Calculated properties

compound  space group  functional  density of states within about 0.2 eV of the Fermi level [states/eV per atom]  spin polarisation near the Fermi level [%]  largest spin moment on one atom [μB]
KTiF2Cl2  P4/mmm, tetragonal  r2SCAN meta-GGA  0.359  100  0.904